Calculated properties

Formula	Symmetry	Method	Speed of sound (longitudinal, polycrystalline) [km s⁻¹]	Transverse wave speed cT in a polycrystalline solid [km s⁻¹]	θD from elastic constants [K]
Pt3Pb7	Im-3m	MACE-MPA-0 (machine-learned potential)	2.473	0.961	109.7